Crystal, Space group, Case, Method, Remark, Energy of substitution [eV]
rhombohedral Ba2BiTaO6, R-3, "strontium at the barium position (SrBa), 1/8 substitution", DFT (r2SCAN), -, 0.12
orthorhombic Mg5AgZn2, Fmmm, "aluminum at the zinc position (AlZn), 1/8 substitution", DFT (PBEsol), doubtful, 0.49